Computed values

[r2SCAN] trigonal WNbMo4 (space group P-3m1) (remark: without LO-TO splitting): highest Γ-point phonon frequency = 253 cm^-1
[r2SCAN] Pb4S6SeTe (space group R3m), on the lattice of Sn4S6SeTe: density of states within about 0.4 eV of the Fermi energy = 0.361 states/eV per atom